first transition state in the aqueous cleavage of the Sn-O bond of Sn(OH)3-OZn(OH)(H2O)2 (a cluster model of an oxide of In, Ga, Zn or Sn, such as IGZO or ITO) by HF, 3 further explicit waters, etchant at 1 mol/L, a path on which the metal first binds the new group; at this point: Sn-F forms
functional: ωB97M-V/SMD//B3LYP-D4
Wiberg bond index of the Sn–O bond to the leaving group: 0.47
IAO charge on the central Sn atom: 1.95 e
IAO atomic charge on the departing O atom: -0.99 e
Wiberg bond order (WBO) of the forming tin–fluorine bond: 0.07

intermediate in the aqueous cleavage of the Sn-O bond of Sn(CH3)(OH)2-OSn(OH)2CH3 (a cluster model of a tin-oxo resist) by F⁻, 3 further explicit waters, etchant at 1 mol/L, a path on which the metal first binds the new group; at this point: with the bond whole and a new group other than water on the metal
functional: ωB97M-V/SMD//B3LYP-D4
Wiberg bond index of the Sn–O bond to the leaving group: 0.38
IAO charge on the central Sn atom: 1.88 e
IAO atomic charge on the departing O atom: -0.89 e
WBI of the newly formed Sn–F bond: 0.42

first intermediate in the aqueous cleavage of the Sn-O bond of Sn(OH)3-OSn(OH)3 (a cluster model of SnO2) by F⁻, 1 further explicit water, etchant at 1 mol/L, a path on which the metal first binds the new group; at this point: with the bond whole and a new group other than water on the metal
functional: ωB97M-V/SMD//B3LYP-D4
Wiberg bond index of the Sn–O bond to the leaving group: 0.65
IAO charge on the central Sn atom: 2.00 e
IAO atomic charge on the departing O atom: -1.05 e
WBI of the newly formed Sn–F bond: 0.44

first intermediate in the aqueous cleavage of the Sn-O bond of Sn(CH3)(OH)2-OSn(OH)2CH3 (a cluster model of a tin-oxo resist) by HO2⁻ (keeping its O-O bond), 3 further explicit waters, etchant at 1 mol/L, a path on which the metal first binds the new group; at this point: with the bond whole and a new group other than water on the metal
functional: ωB97M-V/SMD//B3LYP-D4
Wiberg bond index of the Sn–O bond to the leaving group: 0.66
IAO charge on the central Sn atom: 1.83 e
IAO atomic charge on the departing O atom: -1.01 e

first transition state in the aqueous cleavage of the Sn-O bond of Sn(OH)3-OIn(OH)2(H2O) (a cluster model of an oxide of In, Ga, Zn or Sn, such as IGZO or ITO) by HF2⁻, 3 further explicit waters, etchant at 1 mol/L, a path on which the metal first binds the new group; at this point: Sn-F forms and H transfer
functional: ωB97M-V/SMD//B3LYP-D4
Wiberg bond index of the Sn–O bond to the leaving group: 0.42
IAO charge on the central Sn atom: 1.95 e
IAO atomic charge on the departing O atom: -0.89 e
Wiberg bond order (WBO) of the forming tin–fluorine bond: 0.04

TS2 structure for aqueous-phase Sn–O scission of Sn(OH)$_{3}$-OSn(OH)$_{3}$ (a molecular model of SnO$_{2}$) by the HF$_{2}$⁻ anion, 1 further explicit water, etchant at 1 mol/L, a path on which the metal first binds the new group; at this point: H transfer
functional: ωB97M-V/SMD//B3LYP-D4
Wiberg bond index of the Sn–O bond to the leaving group: 0.48
IAO charge on the central Sn atom: 2.01 e
IAO atomic charge on the departing O atom: -0.94 e